Calculated properties

With DFT-HSE06, we obtain for Al2NbW5 (space group Cmmm) a cell volume per atom of 15.8 Å³ per atom. Calculations on AgCuSe6 (space group C2/m) with DFT-HSE06 yield a density of states within about 0.2 eV of the Fermi energy of 0.265 states/eV per atom.